First-principles data

Q: What does PBE give for SnPb2SeTe2 in Imm2?
A: The heat of formation is -0.41 eV per atom.